Y8As4PSe3 (space group R-3m, no. 166), neutral V_Se, 32-atom cell, chemical potentials of the pure elements by HSE06 (remark: doubtful: it includes the strain energy of another functional's geometry) -> defect formation enthalpy ΔH_f 4.58 eV